With PBEsol, we obtain for GdScO2 in R-3m, no. 166 (at the lattice parameters of LuScO2) a magnetic moment of 1.73 μB per atom. Calculations on Pt4Cd in R-3m, no. 166 with r2SCAN yield a formation energy of -0.08 eV per atom. With r2SCAN, we obtain for Ba2Zn2SiPb in Amm2, no. 38 a volume of 30.0 Å³ per atom. Calculations on HfAu4Zn3 in P4/mmm, no. 123 with PBEsol yield a density of states within about 0.2 eV of the Fermi level of 0.422 states/eV per atom. Calculations on KNa2Au3SbP in R3m, no. 160 with vdW-DF yield a volume of 26.9 Å³ per atom. Calculations on Hf2MoSi6 in C222, no. 21 with r2SCAN yield a volume of 15.0 Å³ per atom. With r2SCAN, we obtain for GaAlAsBi in R3m, no. 160 a volume of 27.3 Å³ per atom. Calculations on CaICl in C2/m, no. 12 with r2SCAN+rVV10 yield an energy of mixing from CaI2 and CaCl2 in the R-3m structure of 8.717 meV/atom.